First-principles data

BePr3PSe4 (P-43m), at a pressure of 3 GPa by MACE-MPA-0 (machine-learned potential) → volume 27 Å3/atom
CoRu3Ge2Si2 (Pm) by PBEsol → magnetization M 0.1 μB per atom